First-principles data

| formula | symmetry | method | computed E_gap [eV] |
|---|---|---|---|
| Sr2CoAlO5 | Ima2, orthorhombic | r2SCAN | 0.7 |
| rock-salt magnesium monosulfide | Fm-3m, cubic | HSEsol | 3.8 |